crystal  symmetry  functional  shear modulus G [GPa]  modulus of elasticity [GPa]
hexagonal Cr₄CN₃  P6̄m2  DFT (PBE)  252  611